{"formula": "ordered AlP0.75As0.25", "sg": "Amm2", "case": "biaxial ε∥ = +2%, (001) plane", "xc": "DFT-PBE", "calculated min. direct gap [eV]": 1.327}